Simulation summary

Formula	System	Functional	Remark	Change in the ferromagnetic slab's spin moment on coating [μB per molecule]
clean Co(0001) single-crystal surface	ordered monolayer of the amine C8H19N (R-NH2 → RNH2*, R = octyl), 4.76 molecules per nm², 1 per cell	rev-vdW-DF2	not checked against measurements; uncertain by about 0.2 μB	-0.4